DFT results

According to r²SCAN+rVV10, the etch step (*Ge)2(*GeH)Ge• + PF5(g) → (*Ge)2(*GeH)GeF + PF4(g) (the dangling bond taking F from PF5) on Ge(100)-(2×1):H with one H per dimer atom (1.28 nm² surface cell) (remark: this method missed its lab check on barriers; a state is metallic, and so sensitive to the k-mesh; other bonds change too; semilocal DFT tends to lower or remove radicals' barriers) has an E_act (adsorbed reactants → TS) of 0.78 eV, a transition-state energy relative to the separated reactants of 0.32 eV, an Ea,rev (from adsorbed products) of 0.34 eV and a max(E_later − E_earlier) over all pairs of states on the reaction pathway, desorption included of 1.19 eV. At the rev-vdW-DF2//r²SCAN+rVV10 level, the etch step (*N)2(*NH)SiF + HF(g) → (*N)(*NH)SiF2 + *NH (HF breaking the Si-N back bond (to *N), with a neighbouring group of the surface as the proton's relay) on amorphous Si3N4 slab bearing 4.3 NH2 and 4.3 NH per square nanometer of surface (at the silicon atom that originally has one 1.61 Å Si-F bond and 1.70, 1.78 and 1.82 Å Si-N bonds, losing the 1.82 Å bond, 1.16 nm² per cell) (remark: r2SCAN+rVV10 missed its lab check on barriers; its edge-sharing tetrahedra may be unusually reactive; one patch of a glass that a learned potential made; one site of one small amorphous model; the surface is metastable, as it has a lower form) shows a barrier from an intermediate, ΔEa of 1.08 eV, a transition-state energy relative to the separated reactants of 0.23 eV and an activation energy of the reverse reaction of 2.08 eV.